Within r²SCAN+U, USrTlBr6 [P-31c] is found to have an abs(m_spin) on U (SOC) of 2.68 Bohr magnetons and a total spin moment M_spin with spin–orbit coupling (SOC) of 2.90 μB per formula unit. ZnIr2ZrLa [I-4m2] was studied in r2SCAN, where its NN Ir–Ir separation equals 2.62 angstrom, its dNN(Ir–Zn) equals 2.67 angstrom, its dNN(Zr–Ir) equals 2.67 angstrom and its dNN(La–Ir) equals 3.21 angstrom. Within r2SCAN, Ga2CuIr2MnV2 [P-4m2] is found to have a magnetization M of 0.00 μ_B/atom. Au4Sc3Ge2Si2 [Immm] was studied in r2SCAN, where its Ge 4p orbital occupancy per atom equals 3.3, its occupied Ge 4p band centre relative to EF equals -3.64 eV, its Si 3p orbital occupancy per atom equals 3.4 and its occupied Si 3p band centre relative to EF equals -4.30 eV. Within r²SCAN+rVV10, PtO2 [R-3m] is found to have a splitting of the top two valence bands of 0.01 eV. Within r²SCAN+rVV10 shifted to the HSE06 gap, LaAcIn2Se4 [P2/m] is found to have a real part of the refractive index at 589 nm with the electric field 3° off the a axis of 3.08, an index of refraction for b-polarized light (589 nm) of 3.09 and a principal refractive index at 589 nm (axis nearly normal to the ab plane) of 3.20. Within r²SCAN+rVV10, C24H23BrO3 [P1] is found to have an E_above_hull of 169 meV atom⁻¹, a cohesive energy of 5.02 eV per atom and a volumetric mass density of 1.50 g/cm³. SnK2Si3O9 [R3] was studied in HSE06, where its calculated energy band gap equals 5.99 eV. MnTaB4 [P6/mmm] was studied in r2SCAN, where its DOS at the Fermi level equals 0.28 per eV per atom. Within r2SCAN, W3BC [Cmcm] is found to have a DOS at the Fermi level of 0.37 per eV per atom. Within r2SCAN, Rh5Ge2Si [Pbam] is found to have an interband contribution to ε2 at 0.5 eV of 60, an interband contribution to ε2 at 0.75 eV of 39, an interband contribution to ε2 at 1 eV of 34, an interband contribution to ε2 at 1.25 eV of 32, an interband contribution to ε2 at 1.5 eV of 28 and an interband contribution to ε2 at 2 eV of 27. Within r2SCAN, Ni12FeCr3 [P4/mmm] is found to have an iron electric field gradient (Vzz) of -0.07 ×10²¹ V/m² and a Fe-site field-gradient asymmetry parameter of 0.00. Within r²SCAN+rVV10, BiAuLa [P6_3/mmc] is found to have an average Bader volume of La of 23.5 Å3, an average Bader volume of Au of 26.4 Å3 and an average Bader volume of Bi of 34.4 Å3. C5H11KO8S [P21] was studied in r²SCAN+rVV10, where its electron effective mass mn* (density of states) equals 1.1 m_0, its effective density of states for electrons at T = 300 K equals 3.1e+19 cm⁻³, its gap to the next-higher conduction band equals 0.42 eV, its effective mass of a hole (m*h) equals 13 m_0, its hole density-of-states effective mass equals 11 m_0 and its effective DOS Nv (T = 300 K) equals 9.1e+20 cm⁻³. Ga3W2Zr4C3 [C2/c] was studied in r2SCAN, where its average Bader volume of Zr equals 13.5 Å3, its average Bader volume of W equals 15.9 Å3, its average Bader volume of Ga equals 20.4 Å3 and its average Bader volume of C equals 12.1 Å3. Ga3V2Ti2 [Cmmm] was studied in r2SCAN, where its volume per atom equals 14.7 Å³ per atom. Ni12Pt3Cu [P4/mmm] was studied in r2SCAN, where its average QTAIM charge of Ni equals 0.17 e, its average QTAIM charge of Pt equals -0.68 e and its average QTAIM charge of Cu equals 0.03 e. Within r2SCAN, RhSrAtO6 [P312] is found to have an average QTAIM charge of Sr of 1.71 e, an average QTAIM charge of Rh of 1.62 e, an average QTAIM charge of At of 3.00 e and an average QTAIM charge of O of -1.06 e. Within r²SCAN+rVV10, C15H10F3NO2 [P21] is found to have a splitting of the top two valence bands of 0.09 eV. Within r²SCAN+rVV10, Ga4SrTe7 [Pmn2_1] is found to have an average Bader volume of Sr of 25.2 Å3, an average Bader volume of Ga of 17.6 Å3 and an average Bader volume of Te of 43.3 Å3. Within r²SCAN+U, Al4Mn13Sb2Si2O28 [C2/m] is found to have an electron effective mass of 0.40 m_0. Ag2P3 [C2/m] was studied in HSE06, where its calculated energy band gap equals 1.02 eV. Ag2SrAs2 [I4/mmm] was studied in r2SCAN, where its Re(ε) at 633 nm equals -0.35 and its imaginary dielectric function ε2(633 nm) equals 13. Within r2SCAN, Al7Sr2Ge [P4mm] is found to have a lightness in the CIE L*a*b* color space of 82, a redness (a*) of -1, a color parameter b* of 0.00 and a CIELAB chroma of 1. AlZn5La6 [Cmmm] was studied in r2SCAN, where its lightness in the CIE L*a*b* color space equals 83, its redness (a*) equals -4, its color parameter b* equals -1 and its CIELAB chroma equals 4. The 155Gd Mössbauer spectrum of Zn6Gd2Ge3 [P-62m] was studied in r2SCAN, where its Gd IS (vs. SmPd3 source) equals 0.66 mm/s, its quadrupolar coupling constant at the Gd nucleus equals -2.44 mm/s, its gadolinium electric field gradient (Vzz) equals -5.55 ×10²¹ V/m² and its Gd-site field-gradient asymmetry parameter equals 0.00. Within r²SCAN+U, Ta2CrO5N [P2_1] is found to have an electron effective mass of 0.87 m_0. Bi2CdBaCs2 [Pmc2_1] was studied in r²SCAN+rVV10, where its Bi 6s orbital occupancy per atom equals 1.8, its centre of gravity of the occupied Bi 6s states with respect to the top of the valence band equals -9.87 eV, its Bi 6p orbital occupancy per atom equals 4.7 and its centre of gravity of the occupied Bi 6p states with respect to the top of the valence band equals -1.11 eV. Y3Co4 [Immm] was studied in r2SCAN, where its NN Co–Co separation equals 2.24 angstrom and its dNN(Y–Co) equals 2.87 angstrom. Within r²SCAN+rVV10, Sc2O2IBr [C2/m] is found to have an electron effective mass of 2.00 m_0. Within r2SCAN, Pd3CaO6 [Cmmm] is found to have a splitting of the top two valence bands of 0.38 eV. Sc5Ag4Ga [P4/mmm] was studied in r2SCAN, where its average QTAIM charge of Sc equals 1.52 e, its average QTAIM charge of Ag equals -1.53 e and its average QTAIM charge of Ga equals -1.49 e.